Task: estimate the r²SCAN result for Y4CSe3 (Cmmm, #65).
Answer: states at the Fermi level per eV per atom of its element (Y 4d) 0.49, states at the Fermi level per eV per atom of its element (C 2p) 0.068 and states at the Fermi level per eV per atom of its element (Se 4p) 0.063

Task: estimate the r²SCAN result for V6Ru5Ir (P2/m, #10).
Answer: states at the Fermi level per eV per atom of its element (V 3d) 0.59, states at the Fermi level per eV per atom of its element (Ru 4d) 0.20 and states at the Fermi level per eV per atom of its element (Ir 5d) 0.26

Q: What does r2SCAN+U give for Ag3CoPd3O8 (C2/m, #12)?
A: The states at the Fermi level per eV per atom of its element (Ag 4d) is 0.053, the states at the Fermi level per eV per atom of its element (Co 3d) is 0.041, the states at the Fermi level per eV per atom of its element (Pd 4d) is 0.42 and the states at the Fermi level per eV per atom of its element (O 2p) is 0.17.

Q: What does r²SCAN give for MgAu6Al5 (Cmmm, #65)?
A: The states at the Fermi level per eV per atom of its element (Au 5d) is 0.063 and the states at the Fermi level per eV per atom of its element (Al 3p) is 0.20.